Simulation summary

Ba2Cu3AgO4 (C2/m); PBEsol; onset of strong absorption (10 per μm): 2.320 eV; reflectance at 589 nm: 25.46 %; refractive index at 589 nm: 3.009; extinction coefficient at 589 nm: 0.273; refractive index at 193 nm: 1.606; extinction coefficient at 193 nm: 1.242
RuKO3 (P21/c), (0 1 0)-oriented surface, t_film = 8.2 Å; N12-SX (remark: doubtful); ionization energy: 5.35 eV
Zn3PdSr4 (Pmm2); vdW-DF3-opt1; density of states within about 0.4 eV of the Fermi level: 0.697 states/eV per atom
CoMgLi2F6 (R3), lead incorporated on the lithium sublattice (Pb_Li) (6-fold site), substituted fraction x = 1/8; HSE06 (remark: doubtful: it includes the strain energy of another functional's geometry); substitution energy: 5.96 eV
VZr3Te8 (R-3m); LDA (remark: doubtful: it includes the strain energy of another functional's geometry); formation energy: -0.69 eV/atom
AuIrHf4 (P4/mmm), (1 1 0)-oriented surface, t_film = 4.6 Å; r2SCAN; surface energy: 1.91 J/m2
Hg2Zn3Se2S2Te (Pm); PBEsol; energy of mixing from Hg2Zn3Se4Te and Hg2Zn3S4Te in the R3m structure: 3.416 meV/atom
Al4Ga3InAs8 (Cm), selenium incorporated on the arsenic sublattice (Se_As) (site 5 of 8), substituted fraction x = 1/24; TM (remark: doubtful: it includes the strain energy of another functional's geometry); substitution energy: 0.52 eV